DFT results

crystal & system & theory & remark & result \\
\hline
CaF2(111) & reaction Ca* + F* + HBr(g) → CaBr* + HF(g) at a top Ca atom (originally bonded to 7 F), 1.52 nm² cell & rev-vdW-DF2//r²SCAN+rVV10 & not checked against measurements & reaction energy for uptake of the ligand -0.15 eV \\
free-standing Hf0.5Zr0.5O2 slab (parent phase: non-polar orthorhombic Pbcn, orientation: (010), cation layers: 6) & indices in the a, b, c = 4.9, 5.7, 5.2 Å setting, Hf/Zr alternating plane by plane, after adsorption of 2 H2O per side per 26 Å² cell & r²SCAN+rVV10 & not checked against measurements; it may have no barrier to the lower form; sensitive to the arrangement of H; only metastable & absolute value of the vacuum-level discontinuity across the film 0.58 eV; ΔIP vs. bare film (bulk VBM reference, mean of both surfaces) -1.30 eV \\
gaseous IrCp(cod) & name: (1,5-cyclooctadiene)(cyclopentadienyl)iridium & ωB97M-V without VV10//ωB97X-D3(BJ) & - & total dipole moment 1.03 D \\
SiHN(CH3)2 adsorbed on Si-terminated C54-TiSi2(111) & - & RPBE//rev-vdW-DF2 & the same calculation in rev-vdW-DF2 missed its lab check & E_f (vs. CH4(g), NH3(g), SiH4(g), H2(g)) 1.88 eV \\
gaseous TaO2 & name: tantalum dioxide & ωB97M-V//ωB97X-D3(BJ) & - & tantalum 6s content of the orbital containing the added electron in the relaxed negative ion 66 %; tantalum 5d content of the orbital containing the added electron in the relaxed negative ion 22 %; share of the attached electron's orbital in the relaxed anion not accounted for by the isolated atoms' occupied shells 10 %; RMS radius of the excess-electron orbital in the relaxed anion 1.9 angstrom \\
gas-phase dissociative electron attachment e⁻ + nOctSH → CH3CH2CH2CH2CH2CH2CH2CH2⁻ + SH & parent molecule: 1-octanethiol & CCSD(T)//ωB97X-D3(BJ) & not checked against measurements & minimum energy thermochemically required for the reaction at 0 K 3.08 eV \\
gas-phase dissociation HNsBu2⁺ → CH3CHNHCH(CH3)CH2CH3⁺ + C2H5 & parent molecule: di-sec-butylamine & ωB97M-V//ωB97X-D3(BJ) & not checked against measurements & energy of dissociation at 0 K 0.77 eV \\
amorphous In-Zn oxide (In:Zn = 5:1) & In atom (bonded to 6 O; 3.58 Å from the defect) at an O vacancy (charge 0; the missing O was bonded to 3 In and 1 Zn; nearest metals In at 1.8 Å, Zn at 2.4 Å, In at 2.6 Å, In at 2.7 Å and In at 3.0 Å) & r²SCAN & such values missed their lab check, which had only other elements; a learned potential made the glass; it may ionize in a larger cell & nuclear quadrupole interaction constant C_Q(¹¹⁵In) -182 MHz; η (EFG) 0.82 \\